Computed values

## CsLiHgTe$_{2}$ in I$\bar{4}$m2, no. 119, Sb$_\text{Hg}$, 1 in 5
DFT-r2SCAN results
lattice parameter along the a axis: 4.812 Å
cell parameter along the c axis: 15.37 Å
mean distance between the dopant and its 4 nearest neighbours: 3.011 Å
volumetric strain based on volume per atom: 3.632 %

## VGa$_{2}$O$_{4}$ in Imma, no. 74, Hf$_\text{V}$, 1 in 4
DFT-r2SCAN results
lattice parameter along the a axis: 5.910 Å
cell length b: 6.091 Å
cell parameter along the c axis: 8.612 Å
mean distance between the dopant and its 6 nearest neighbours: 2.097 Å
volumetric strain based on volume per atom: 6.338 %

## Cu3AsS4 in I-42m, Na substituting for As, 1 in 4
DFT-r2SCAN results
lattice parameter along the a axis: 5.257 Å
cell parameter along the c axis: 10.69 Å
mean distance between the dopant and its 4 nearest neighbours: 2.570 Å
volumetric strain based on volume per atom: 1.979 %

## Hf$_{4}$Ti$_{3}$C$_{3}$N$_{4}$ in R3m, no. 160, B$_\text{C}$ (site 3 of 3), 11.1% B
DFT-r2SCAN results
lattice parameter along the a axis: 3.169 Å
cell parameter along the c axis: 53.85 Å
mean distance between the dopant and its 6 nearest neighbours: 2.242 Å
volumetric strain based on volume per atom: 0.559 %

## Pt2Al3 in P-3m1, Zn substituting for Pt, 3.57% Zn
DFT-r2SCAN results
lattice parameter along the a axis: 4.216 Å
cell parameter along the c axis: 5.186 Å
mean distance between the dopant and its 11 nearest neighbours: 2.734 Å
volumetric strain based on volume per atom: 0.143 %

## Ta$_{3}$Al$_{2}$C in P4$_{1}$32, no. 213, Ge$_\text{C}$, 1 in 4
DFT-r2SCAN results
lattice parameter along the a axis: 7.186 Å
mean distance between the dopant and its 6 nearest neighbours: 2.465 Å
volumetric strain based on volume per atom: 5.493 %

## Ga7Te10 in R32, Ag substituting for Te (site 2 of 5), 1 in 20
DFT-r2SCAN results
lattice parameter along the a axis: 14.57 Å
cell parameter along the c axis: 18.04 Å
mean distance between the dopant and its 2 nearest neighbours: 2.513 Å
volumetric strain based on volume per atom: 0.406 %

## rock-salt ZrN in Fm-3m, Fe substituting for Zr, 1 in 16
DFT-r2SCAN results
lattice parameter along the a axis: 4.572 Å
mean distance between the dopant and its 6 nearest neighbours: 2.295 Å
volumetric strain based on volume per atom: -0.915 %

## ScInS$_{2}$ in R$\bar{3}$m, no. 166
DFT-HSE06 results
lattice parameter along the a axis: 3.755 Å
cell parameter along the c axis: 22.38 Å
ρ: 4.082 g/cm³
mean nearest-neighbor separation: 2.737 Å
shortest interatomic distance d$_{min}$: 2.595 Å

## AcAuAsH in P3m1, no. 156, Pb$_\text{Au}$, 1 in 8
DFT-r2SCAN results
lattice parameter along the a axis: 4.508 Å
cell parameter along the c axis: 4.700 Å
mean shortest interatomic distance from the doping site: 2.706 Å
volumetric strain based on volume per atom: 2.615 %

## A15 chromium metal, Co$_\text{Cr}$ (12-fold site), 1 in 32
DFT-r2SCAN results
lattice parameter along the a axis: 4.501 Å
mean distance between the dopant and its 12 nearest neighbours: 2.510 Å
volumetric strain based on volume per atom: -0.520 %

## Pt$_{2}$Te$_{3}$ in R$\bar{3}$m, no. 166, Ga$_\text{Pt}$ (next to 6 Te), 25% Ga
DFT-r2SCAN results
lattice parameter along the a axis: 4.004 Å
cell parameter along the c axis: 54.88 Å
mean distance between the dopant and its 6 nearest neighbours: 2.821 Å
volumetric strain based on volume per atom: 2.392 %

## BaSrCdAs$_{2}$ in Cmc2$_{1}$, no. 36, S$_\text{As}$ (6-fold site), 1 in 12
DFT-r2SCAN results
lattice parameter along the a axis: 4.563 Å
cell length b: 17.57 Å
cell parameter along the c axis: 7.638 Å
mean distance between the dopant and its 6 nearest neighbours: 3.063 Å
volumetric strain based on volume per atom: -0.086 %

## silver(I) nitrate in R$\bar{3}$c, no. 167, Cd$_\text{Ag}$, 1 in 6
DFT-r2SCAN results
lattice parameter along the a axis: 5.034 Å
cell parameter along the c axis: 17.68 Å
mean distance between the dopant and its 6 nearest neighbours: 2.316 Å
volumetric strain based on volume per atom: -1.008 %

## WMoSiGe$_{3}$ in Amm2, no. 38
DFT-r2SCAN results
lattice parameter along the a axis: 4.655 Å
cell length b: 4.661 Å
cell parameter along the c axis: 8.092 Å

## Ca4Zr3TaN8 in R-3m, P substituting for N (next to 3 Ca and 3 Zr), 1 in 16
DFT-r2SCAN results
lattice parameter along the a axis: 6.609 Å
cell parameter along the c axis: 16.98 Å
mean distance between the dopant and its 6 nearest neighbours: 2.516 Å
volumetric strain based on volume per atom: 3.701 %

## ordered Hf$_{0.75}$Zr$_{0.25}$O$_{2}$ in Pm, no. 6, P$_\text{O}$ (site 2 of 8), 1 in 16
DFT-r2SCAN results
lattice parameter along the a axis: 5.681 Å
cell length b: 3.353 Å
cell parameter along the c axis: 6.603 Å
mean distance between the dopant and its 3 nearest neighbours: 2.507 Å
volumetric strain based on volume per atom: 5.243 %

## ZnAl2O4 spinel in Fd-3m, Cu substituting for Zn, 1 in 8
DFT-r2SCAN results
lattice parameter along the a axis: 8.079 Å
mean distance between the dopant and its 4 nearest neighbours: 1.952 Å
volumetric strain based on volume per atom: 0.003 %

## Be$_{12}$Mo in I4/mmm, no. 139
DFT-r2SCAN results
lattice parameter along the a axis: 7.208 Å
cell parameter along the c axis: 4.199 Å
measured: a = 7.286, c = 4.243 Å (tetragonal)

## Zr2TaNbGe2 in Immm
DFT-r2SCAN results
lattice parameter along the a axis: 3.841 Å
cell length b: 3.896 Å
cell parameter along the c axis: 14.94 Å
ρ: 8.934 g/cm³
mean nearest-neighbor separation: 2.774 Å
avg. distance from Nb to its 8 NNs: 2.766 Å

## ordered W$_{0.5}$Mo$_{0.5}$O$_{2}$ in P$\bar{6}$m2, no. 187, under +2% of biaxial strain in the (0001) plane
rev-vdW-DF2 results
lattice parameter along the a axis: 2.881 Å
cell parameter along the c axis: 9.923 Å

## SrGe$_{2}$O$_{5}$ in C2/c, no. 15, Ga$_\text{Ge}$ (6-fold site), 1 in 8
DFT-r2SCAN results
lattice parameter along the a axis: 6.708 Å
cell length b: 9.009 Å
cell parameter along the c axis: 7.021 Å
mean distance between the dopant and its 6 nearest neighbours: 1.989 Å
volumetric strain based on volume per atom: 1.121 %

## rhombohedral double perovskite Ba$_{2}$BiTaO$_{6}$, Mg$_\text{Bi}$, 1 in 4
DFT-r2SCAN results
lattice parameter along the a axis: 5.995 Å
cell parameter along the c axis: 14.60 Å
mean distance between the dopant and its 6 nearest neighbours: 2.219 Å
volumetric strain based on volume per atom: -3.979 %

## CdZnSeTe in I2$_{1}$2$_{1}$2$_{1}$, no. 24
DFT-r2SCAN results
lattice parameter along the a axis: 6.086 Å
cell length b: 6.087 Å
cell parameter along the c axis: 24.68 Å